formula  space group  case  functional  remark  work function [eV]
Mg2Zn2Al  -  film, in (100) orientation,, about 13 Å thick (on the ordered crystal's own axes), with Pb for the outermost Mg  PBEsol  -  4.0
orthorhombic Ti2RuNiGe2(1 0 0) surface  Pmn2_1, no. 31  3.8 Å film  HSE06  -  4.6
hexagonal HfCu2(10-11) surface  P6/mmm, no. 191  11.2 Å film  HSEsol  -  4.2
Pt3Ni5  P4/mmm  (110) surface, 3.8 Å film  r2SCAN  -  5.2
Sc4In2O  I4/mmm  (001) surface, 22.6 Å film  v2-sregTM  -  3.6
MgPt3  Pm-3m  (311) surface, 10.6 Å film  HSE06  -  4.7
TiAl3  -  (111) film, about 11 Å thick, with Pt for the outermost Al  r2SCAN  -  4.4
tetragonal LaRuGe3(1 0 0) surface  I4mm, no. 107  8.8 Å film  r2SCAN+SOC  -  4.1
monoclinic TiV6Mn2(1 0 0) surface  C2/m, no. 12  13.2 Å film  r2SCAN+rVV10  -  4.2
rhombohedral Ca4In3(11-20) surface  R-3, no. 148  14.5 Å film  PBEsol  -  3.0
InSe  -  (001) film, about 9 Å thick  rMS-RPBEl  doubtful  4.1
orthorhombic CeGaO3 (cerium gallate)  Pnma, no. 62  (0 0 1) surface plane, 5.4 Å film  PBEsol+SOC  -  2.5
hexagonal Y3NiGa3Si2(10-10) surface  P-62m, no. 189  5.9 Å film  r2SCAN  -  3.4
monoclinic SnSbTe3  P2_1/m, no. 11  nanosheet, 1 layer  optPBE-vdW  -  5.0
L12 Ni3Ge(3 1 1) surface  Pm-3m, no. 221  5.3 Å film  HSE06  -  4.5
monoclinic Sr2Pt2In(0 1 0) surface  C2/c, no. 15  11.9 Å film  GAM  -  3.0
tetragonal Ti3MoCo2(1 0 1) surface  P4/mmm, no. 123  8.6 Å film  r2SCAN+rVV10  -  4.2
rhombohedral NbS2 (niobium disulphide)  R3m, no. 160  nanosheet, 4 layers  vdW-DF2  -  5.7
Sc3AuAl2  P4/mmm  (110) surface, 9.6 Å film  r2SCAN+SOC  -  3.7
tetragonal Ca5Mg4Y(1 1 0) surface  P4/mmm, no. 123  8.2 Å film  LDA  -  2.2
Fe2PtAl3  P4/mmm  (101) surface, 11.0 Å film  PBEsol  -  4.0
monoclinic Ca3Ni2Ga4(0 1 0) surface  C2/m, no. 12  6.4 Å film  HSE06  -  2.9
hexagonal DyAgPb(11-20) surface  P6_3mc, no. 186  4.8 Å film  PBEsol  -  4.0
cubic TiAuZn2(1 1 0) surface  F-43m, no. 216  6.6 Å film  r2SCAN  -  4.5
monoclinic Zr3Ta2C5(1 0 0) surface  C2/m, no. 12  14.0 Å film  HSE06  -  4.7
Zr3Ru2Si4  C2/m  (010) surface, 6.0 Å film  r2SCAN  -  4.3
tetragonal Sc4HfNi5(1 0 1) surface  P4/mmm, no. 123  9.2 Å film  PBEsol  -  3.8
Zr2NbCN2  P-3m1  (11-20) surface, 9.6 Å film  r2SCAN  -  2.9
AuSn4  -  film, in (010) orientation,, about 12 Å thick  PBEsol  -  4.1
rhombohedral AuSn2Bi(11-20) surface  R-3m, no. 166  4.2 Å film  rMS-RPBEl  -  4.3
ordered Ba0.5Sr0.5  -  film, in (001) orientation,, about 10 Å thick, with Eu for the outermost Sr  PBEsol  -  2.4
La3Pt2Cu4  -  (001) film, about 8 Å thick ({10-11} on the underlying hexagonal axes)  MVS  -  3.1